First-principles data

[r2SCAN] Mg impurity at the fcc Rh Σ9 (221)[1-10] symmetric tilt GB, GB solute coverage = 1.15 atoms nm⁻² (remark: this method missed its lab check): lowest segregation energy E_seg,min with respect to the most stable solute site in bulk Rh (negative if bound) = -0.18 eV